Simulation summary

According to r2SCAN shifted to the HSE06 gap, CsRuF5 (C2/c) has a refractive index for 589 nm light polarised parallel to the b-axis of 1.64, a refractive index at 589 nm normal to the bc plane of 1.65 and a refractive index at 589 nm for light polarized along c of 1.88.